Calculated properties

At the PBEsol level, the band of the skeletal bend at B bonded to two Cl and Si (mixed with the skeletal bend at Si bonded to B and three Si; motion of the slab's own bonds; one mode per cell) at the reacting site after the step BCl3(g) → BCl2* + Cl* (at the two atoms of one dimer (bare Si and bare Si)) on otherwise H-passivated Si(001)-(2×1) surface (simulation cell of 2.4 nm²) (remark: not checked against measurements; the product may have lower forms; rough, from few k-points) shows a sum of the two in-plane components of the infrared intensity per cell of 9.3 km/mol.
At the r²SCAN+rVV10 level, a free-standing (100) slab of polar orthorhombic (Pca21) ZrO$_2$ with 6 cation layers (polar c axis, coverage of 3 H$_2$O per 26 Å² on each face) (remark: not checked against measurements) shows a relative polar displacement (film center/bulk, along P$_{bulk}$) of 101 %, a magnitude of the in-plane cation–anion polar displacement at the film center of 0.292 Å and a size of the out-of-plane polar shift between the cation and anion sublattices in the middle of the film of 0.000 Å.
According to r2SCAN, an O atom (bonded to 3 In and 1 Zn; 3.18 Å from the defect) at an O vacancy (charge +2; the missing O was bonded to 3 In; nearest metals In at 2.2 Å, In at 2.2 Å, In at 2.8 Å, In at 3.3 Å and In at 3.6 Å) in a-InZnO (In:Zn = 2:1) (remark: not checked against measurements; a learned potential made the glass; includes a lasting rearrangement of the glass; without the cell's charged background, about 0.2 eV higher per unit of positive charge; with the core hole its sign may differ) has an O 1s XPS binding energy shift (initial-state approximation) referenced to the mean of all O sites in the defect-free film of 0.44 eV and an initial-state ΔBE(O 1s) vs. the same atom without the defect of 0.48 eV.
According to ωB97M-V//ωB97X-D3(BJ), the dissociative attachment of a free electron to BrF$_5$ (gas phase, products BrF$_4$⁻ and F) (remark: not checked against measurements) has a thermodynamic energy threshold E$_{thr}$ at 0 K of -2.90 eV.
At the r²SCAN+rVV10//rev-vdW-DF2 level, the step in which adsorbed MoCl$_5$ and adsorbed SiH$_3$ react to give adsorbed MoCl$_4$ and adsorbed SiH$_3$Cl on Si-terminated tetragonal MoSi$_2$(112) (remark: this method puts whole depositions too far uphill) shows a ΔE of reaction with adsorbates at infinite separation of 0.69 eV.
According to binary-encounter-Bethe (BEB) theory on Hartree-Fock orbitals with an ωB97M-V threshold, gaseous AsEt (name: ethylarsenic) (remark: not checked against measurements) has a σ$_{ion}$ (total, electron impact, 10 eV) of 0.482 Å², a σ$_{ion}$ (total, electron impact, 12 eV) of 1.27 Å², a σ$_{ion}$ (total, electron impact, 15 eV) of 2.47 Å², a σ$_{ion}$ (total, electron impact, 20 eV) of 4.69 Å², a σ$_{ion}$ (total, electron impact, 30 eV) of 7.65 Å² and a σ$_{ion}$ (total, electron impact, 50 eV) of 9.70 Å².
According to ωB97M-V//r²SCAN+rVV10, the reaction Mo(PhEt)(PhEt·H)* + H2 → MoH(PhEt)(PhEt·H)* + H* (with that H on an atom that held the fragment) on amorphous SiO2 with 4.1 OH per nm², carrying the product of O-H* + Mo(PhEt)2 → O-Mo(PhEt)(PhEt·H)* (supercell area of 1.45 nm²) (remark: not checked against measurements; a product has no bond to the surface, and might desorb; a structure isn't fully relaxed; one patch of a glass that a learned potential made; other bonds change too; the precursor's own reaction is doubtful; the slab has a lower form) has an E(adsorbed products) − E(separated reactants) of -0.09 eV.
According to r²SCAN on r²SCAN+rVV10 geometries, a surface O atom (bonded to 2 Al, and to Ti of the adsorbate; accepting an H bond from O; 2.4 Å below the adsorbate-free surface's top heavy atom) beside intact adsorbed TiCl4 on amorphous Al2O3 with 7.2 OH per nm² (coverage 0.90 per nm²) (remark: one small patch, and a learned potential made the glass; the surface is metastable, as it has a lower form) has a Bader atomic charge q(O) in the electronic ground state of -1.58 e and a Bader charge of O with the core hole (hole charge included) of -0.92 e.